Calculated properties

compound & space group & theory & remark & result \\
\hline
Zn-doped GaSb (10^18.82 cm⁻³) grown at 400 °C with an anion share of 0.7 & - & HSE (33% exact exchange) defect energies in mass action & an upper limit & log10 of the compensating charge density in cm⁻³ 12 \\
TlHf2ZrS6 & C2/m & r2SCAN & - & net magnetic moment μ 0.00 μB per atom \\